Simulation summary

Q: What does DFT (r2SCAN) give for a neutral Rb vacancy (site 1 of 2) in Rb4Zn2PbSn [Amm2] (32-atom cell, from the pure elements)?
A: The E_form is 1.07 eV.

Q: What does hybrid DFT (HSE06) give for a neutral rubidium vacancy defect in monoclinic As2 Cu2 K3 Rb1 [Pm] (vs. pure elements, 32 atoms/cell)?
A: The E_form is 1.30 eV.

Task: estimate the r2SCAN+D4 result for neutral gallium on the phosphorus site (site 2 of 5) in rhombohedral ordered GaP₀.₆₂₅As₀.₃₇₅ [R3m] (vs. pure elements, 48 atoms/cell) (remark: doubtful: it includes the strain energy of another functional's geometry).
Answer: E_form 2.78 eV

Task: estimate the hybrid DFT (HSE06) result for a neutral phosphorus vacancy defect in hexagonal As1 Ca2 Cu2 P1 [P6̄m2] (vs. pure elements, 24 atoms/cell) (remark: doubtful: it includes the strain energy of another functional's geometry).
Answer: E_form 4.15 eV

Q: What does r2SCAN+SOC give for neutral tungsten on the hafnium site in trigonal C1 Hf1 W1 [P31m] (vs. pure elements, 27 atoms/cell) (remark: doubtful: it includes the strain energy of another functional's geometry)?
A: The E_form is 1.02 eV.

Q: What does r2SCAN+D3(BJ)-ATM+SOC give for a neutral tantalum self-interstitial in rhombohedral C3 Ta2 Ti1 V1 [R3m] (vs. pure elements, 28 atoms/cell) (remark: doubtful: it includes the strain energy of another functional's geometry)?
A: The E_form is 5.11 eV.

Q: What does hybrid DFT (HSE06) give for a neutral Cu interstitial in Cd2SeTe [Pm] (24-atom cell, from the pure elements) (remark: doubtful: it includes the strain energy of another functional's geometry)?
A: The E_form is 1.75 eV.

Q: What does DFT (PBEsol) give for a neutral oxygen vacancy defect (next to 1 Ca and 3 In) in monoclinic Ca1 Cl1 In1 O2 [C2/m] (vs. pure elements, 30 atoms/cell)?
A: The E_form is 3.97 eV.